DFT results

silver platinum oxide (Ag₂PtO₄) (space group C2/m)
functional: r²SCAN
magnetic moment on the silver atom: 0.21 Bohr magnetons
magnetic moment on the platinum atom: 0.35 Bohr magnetons

sodium rhenium bromide (Na₃ReBr₈) (space group C222)
functional: r2SCAN+rVV10
magnetic moment on the rhenium atom: 1.74 Bohr magnetons

barium yttrium plutonium oxide (BaYPuO₆) (space group P3̄1c)
functional: r²SCAN
magnetic moment on the plutonium atom: 1.16 Bohr magnetons
magnetic moment on the oxygen atom: -0.06 Bohr magnetons

CsCo2PuCl8 (space group R32)
functional: r2SCAN+U+rVV10
magnetic moment on the cobalt atom: 2.55 Bohr magnetons
magnetic moment on the plutonium atom: -4.69 Bohr magnetons

Eu-Pt compound Eu₃Pt₂ (space group R3̄)
functional: r²SCAN
magnetic moment on the platinum atom: -0.09 Bohr magnetons

yttrium nickel selenide (Y₇Ni₂Se₂) (space group Imm2)
functional: r²SCAN
magnetic moment on the nickel atom: 0.05 Bohr magnetons

Ba-Sr-In compound Ba₈SrIn₂ (space group Imm2)
functional: r²SCAN
magnetic moment on the strontium atom: -0.03 Bohr magnetons
magnetic moment on the indium atom: -0.18 Bohr magnetons

sodium calcium technetium oxide (Na₃Ca₂TcO₆) (space group C2/m)
functional: r²SCAN
magnetic moment on the technetium atom: 1.12 Bohr magnetons

Zr-V-Pd compound ZrVPd₆ (space group P4/mmm)
functional: r²SCAN
magnetic moment on the zirconium atom: -0.03 Bohr magnetons
magnetic moment on the vanadium atom: 1.81 Bohr magnetons

uranium plutonium nitride (UPu₂N₄) (space group Pbam)
functional: r²SCAN
magnetic moment on the uranium atom: 0.46 Bohr magnetons
magnetic moment on the plutonium atom: 4.11 Bohr magnetons

calcium europium chromium oxide (CaEuCr₂O₆) (space group Pmn2₁)
functional: r2SCAN+U
magnetic moment on the europium atom: 6.07 Bohr magnetons
magnetic moment on the chromium atom: 2.06 Bohr magnetons

RhPt3 (space group Cmmm)
functional: r²SCAN
magnetic moment on the rhodium atom: 0.80 Bohr magnetons

Sc-Ta-Co compound ScTaCo₄ (space group F4̄3m)
functional: r²SCAN
magnetic moment on the scandium atom: -0.26 Bohr magnetons
magnetic moment on the tantalum atom: -0.38 Bohr magnetons
magnetic moment on the cobalt atom: 1.39 Bohr magnetons

Ti-Mn-Co compound Ti₃Mn₂Co (space group P4/mmm)
functional: r²SCAN
magnetic moment on the manganese atom: 1.35 Bohr magnetons
magnetic moment on the cobalt atom: -1.02 Bohr magnetons

Rh-Pd-Pt compound RhPd₈Pt₂ (space group C2/m)
functional: r²SCAN
magnetic moment on the rhodium atom: 1.43 Bohr magnetons
magnetic moment on the platinum atom: 0.49 Bohr magnetons

C₂₆H₃₆MnN₂O₁₄ (space group P1̄)
functional: r2SCAN+rVV10
magnetic moment on the manganese atom: 4.23 Bohr magnetons

Mn-Ni-Zn compound MnNi₆Zn₂ (space group Fmmm)
functional: r²SCAN
magnetic moment on the manganese atom: 3.61 Bohr magnetons
magnetic moment on the zinc atom: -0.03 Bohr magnetons

Ac₆MnGe₂S₁₄ (space group P3)
functional: r2SCAN+rVV10
magnetic moment on the manganese atom: 4.39 Bohr magnetons

titanium niobium carbide (TiNbC) (space group P3m1)
functional: r²SCAN
magnetic moment on the titanium atom: 0.19 Bohr magnetons
magnetic moment on the niobium atom: 0.10 Bohr magnetons

Rb2KUF6 (space group P21/c)
functional: r2SCAN+U
magnetic moment on the uranium atom: 2.48 Bohr magnetons

cesium vanadium fluoride (Cs₃VF₆) (space group R3̄m)
functional: r2SCAN+U
magnetic moment on the vanadium atom: 1.54 Bohr magnetons

neptunium plutonium oxide (NpPuO₅) (space group C2/c)
functional: r²SCAN
magnetic moment on the neptunium atom: 1.58 Bohr magnetons
magnetic moment on the plutonium atom: 2.74 Bohr magnetons

cesium americium chloride (CsAm₂Cl₈) (space group C2/m)
functional: r2SCAN+rVV10
magnetic moment on the americium atom: 5.59 Bohr magnetons

Gd-Ni-Ga compound Gd₃Ni₆Ga₂ (space group Im3̄m)
functional: r²SCAN
magnetic moment on the gadolinium atom: 7.09 Bohr magnetons

rubidium yttrium uranium sulfide (Rb₃YU₂S₆) (space group C2/m)
functional: r2SCAN+rVV10
magnetic moment on the yttrium atom: 0.04 Bohr magnetons
magnetic moment on the uranium atom: 2.57 Bohr magnetons

KZnPd2F8 (space group P-1)
functional: r²SCAN
magnetic moment on the palladium atom: 0.31 Bohr magnetons

yttrium scandium neptunium oxide (YScNpO₆) (space group P3̄1c)
functional: r2SCAN+U
magnetic moment on the neptunium atom: 1.05 Bohr magnetons
magnetic moment on the oxygen atom: -0.05 Bohr magnetons

strontium copper beryllium fluoride (SrCuBe₂F₈) (space group C2/m)
functional: r²SCAN
magnetic moment on the copper atom: 0.79 Bohr magnetons

potassium manganese chromium nitride (K₂MnCrN₄) (space group C2)
functional: r²SCAN
magnetic moment on the chromium atom: 0.50 Bohr magnetons

Sc-Hf-In compound ScHf₄In (space group Cmmm)
functional: r²SCAN
magnetic moment on the scandium atom: 0.15 Bohr magnetons

calcium silver osmium oxide (Ca₂AgOsO₆) (space group R3)
functional: r²SCAN
magnetic moment on the silver atom: -0.05 Bohr magnetons
magnetic moment on the osmium atom: 0.48 Bohr magnetons

copper manganese selenide (Cu₄MnSe₄) (space group I4̄2m)
functional: r²SCAN
magnetic moment on the manganese atom: 3.75 Bohr magnetons
magnetic moment on the selenium atom: -0.07 Bohr magnetons